Within DFT (r2SCAN), monoclinic ordered Sn₀.₅Si₀.₅O₂ (P2) (-1% uniaxial strain along [010]) is found to have an electron effective mass m* of 0.48 m_0.